First-principles data

Compound  Symmetry  Case  Theory  Result
Al₆SbAs₅  P31m  -  PBEsol  lattice parameter a 7.037 angstrom; cell length c 6.681 angstrom
TaSi₂C₂Sn  Imm2  N at the C position (next to 4 Si), 25% N  PBEsol  lattice parameter a 2.983 angstrom; b-axis length 3.045 angstrom; cell length c 18.82 angstrom; avg. dopant–NN distance (4 neighbors) 1.892 angstrom; volumetric strain based on volume per atom -1.725 %